{"compound": "tetragonal TiGa3(101)/hexagonal ZnS(10-10) [4H polytype] Schottky contact", "method": "r2SCAN+rVV10 with HSE06 band edges", "remark": "this method failed a lab check: a barrier's change between two metals on one substrate", "n-type SBH [eV]": 1.58, "p-type SBH [eV]": 1.86}
{"compound": "antifluorite Ir2P(100)/tetragonal BaCu2O2(001) Schottky contact", "method": "r2SCAN+rVV10 with HSE06 band edges", "remark": "this method failed a lab check: a barrier's change between two metals on one substrate", "n-type SBH [eV]": 0.897, "p-type SBH [eV]": 1.69}
{"compound": "P63/mmc Hf(0001) on Pn-3m Ag2O(110)", "method": "r2SCAN+rVV10 with HSE06 band edges", "remark": "this method failed a lab check: a barrier's change between two metals on one substrate", "n-type SBH [eV]": 0.0917, "p-type SBH [eV]": 0.939}
{"compound": "fcc Au(111)/cubic RbH(100) Schottky contact", "method": "r2SCAN+rVV10 with HSE06 band edges", "remark": "this method failed a lab check: a barrier's change between two metals on one substrate", "n-type SBH [eV]": 1.97, "p-type SBH [eV]": 1.93}
{"compound": "bcc Na(100)/β-Lu2Si2O7(110) Schottky contact", "method": "r2SCAN+rVV10 with HSE06 band edges", "remark": "this method failed a lab check: a barrier's change between two metals on one substrate", "n-type SBH [eV]": 1.12, "p-type SBH [eV]": 5.61}
{"compound": "Pnma PtGe(101) on R3m MoS2(0001)", "method": "r2SCAN+rVV10 with HSE06 band edges", "remark": "this method failed a lab check: a barrier's change between two metals on one substrate", "n-type SBH [eV]": 0.434, "p-type SBH [eV]": 0.977}
{"compound": "hexagonal Ti3Se4(10-10)/monoclinic As2Te3(001) Schottky contact", "method": "r2SCAN+rVV10 with HSE06 band edges", "remark": "this method failed a lab check: a barrier's change between two metals on one substrate", "n-type SBH [eV]": 0.231, "p-type SBH [eV]": 0.434}
{"compound": "cubic Fe(110)/orthorhombic ScAlN2(110) [wurtzite (10-10)] Schottky contact", "method": "r2SCAN+rVV10 with HSE06 band edges", "remark": "this method failed a lab check: a barrier's change between two metals on one substrate", "n-type SBH [eV]": 1.81, "p-type SBH [eV]": 2.40}